Simulation summary

| Crystal | Symmetry | Case | Functional | Remark | Result |
|---|---|---|---|---|---|
| lanthanum iron silicide LaFeSi₃ | #107 | neutral iron interstitial (Feᵢ), 25-atom cell | WC | doubtful: the average over energy may be far from the value at the Fermi level itself, and can even change the other way | density of states within about 0.4 eV of the Fermi level 0.503 states/eV per atom |
| intermetallic Ni₆CuAl₅ | #71 | iron on the nickel site (Fe_Ni) (next to 6 Al, 2 Cu and 6 Ni), 16.7% Fe | HSE06 | doubtful: it relaxed to a cell whose proportions differ from the given one's by over 8% | density of states within about 0.4 eV of the Fermi level 0.259 states/eV per atom; spin polarisation near the Fermi level 2.68 %; net spin moment of the cell 3.485 μB; largest spin moment on one atom 2.678 μB |
| intermetallic HfPd₂In | #123 | silver on the indium site (Ag_In), under +1.6% of biaxial strain in the (001) plane (on the ordered crystal's own axes), 25% Ag | PBEsol | - | density of states within about 0.4 eV of the Fermi level 0.587 states/eV per atom |
| Ta2Se3 | P21/m | - | SOGGA | - | density of states within about 0.4 eV of the Fermi level 0.376 states/eV per atom |